Calculated properties

* MnCo2B [Pnma], (110) surface: r2SCAN specific surface energy 2.53 J m⁻²